First-principles data

molybdenum(IV) telluride (P-6m2); r2SCAN+rVV10; vibrational free energy at 50 K 29 meV per atom; vibrational free energy at 100 K 25 meV per atom; vibrational free energy at 200 K 4 meV per atom; vibrational free energy at 298 K -27 meV per atom; vibrational free energy at 600 K -167 meV per atom; vibrational free energy at 1000 K -412 meV per atom
Er3O2F5 (Pnma); DFT (r2SCAN); vibrational free energy at 50 K 53 meV per atom; vibrational free energy at 100 K 50 meV per atom; vibrational free energy at 200 K 39 meV per atom; vibrational free energy at 298 K 19 meV per atom; vibrational free energy at 600 K -82 meV per atom; vibrational free energy at 1000 K -273 meV per atom
BaYCuTe2Se (Cmcm); r2SCAN+rVV10; vibrational free energy at 50 K 19 meV per atom; vibrational free energy at 100 K 13 meV per atom; vibrational free energy at 200 K -15 meV per atom; vibrational free energy at 298 K -54 meV per atom; vibrational free energy at 600 K -218 meV per atom; vibrational free energy at 1000 K -496 meV per atom
SrCaCoF7 (Pnma); r2SCAN+U; vibrational free energy at 50 K 47 meV per atom; vibrational free energy at 100 K 45 meV per atom; vibrational free energy at 200 K 32 meV per atom; vibrational free energy at 298 K 9 meV per atom; vibrational free energy at 600 K -99 meV per atom; vibrational free energy at 1000 K -301 meV per atom
tetradymite-type Sb2Te2Se (R-3m); r2SCAN+rVV10; vibrational free energy at 50 K 16 meV per atom; vibrational free energy at 100 K 8 meV per atom; vibrational free energy at 200 K -23 meV per atom; vibrational free energy at 298 K -66 meV per atom; vibrational free energy at 600 K -242 meV per atom; vibrational free energy at 1000 K -536 meV per atom
RhSbP (P21/c); DFT (r2SCAN); vibrational free energy at 50 K 42 meV per atom; vibrational free energy at 100 K 39 meV per atom; vibrational free energy at 200 K 26 meV per atom; vibrational free energy at 298 K 3 meV per atom; vibrational free energy at 600 K -110 meV per atom; vibrational free energy at 1000 K -317 meV per atom
weberite-type Y3TaO7 (C2221); DFT (r2SCAN); vibrational free energy at 50 K 62 meV per atom; vibrational free energy at 100 K 60 meV per atom; vibrational free energy at 200 K 51 meV per atom; vibrational free energy at 298 K 33 meV per atom; vibrational free energy at 600 K -58 meV per atom; vibrational free energy at 1000 K -235 meV per atom
bismuth gallium chromium oxide (BiGaCrO6) (P42nm); DFT (r2SCAN); vibrational free energy at 50 K 68 meV per atom; vibrational free energy at 100 K 67 meV per atom; vibrational free energy at 200 K 59 meV per atom; vibrational free energy at 298 K 44 meV per atom; vibrational free energy at 600 K -38 meV per atom; vibrational free energy at 1000 K -201 meV per atom